Calculated properties

Compound & System & Method & Shortest bond from adsorbate O to surface Ru [Å] & C-H bond length within the adsorbate [Å] & C-O bond length within the adsorbate [Å] \\
\hline
CH3O adsorbed on Ru(10-15) precovered with 1.2 dmbd per nm² & 1.69 nm² cell, dmbd: 2,3-dimethylbutadiene & rev-vdW-DF2 & 2.08 & 1.10 & 1.43 \\